crystal	space group	theory	cell volume per atom [Å3/atom]
cubic SiSn	Pm-3m	PW91	22.4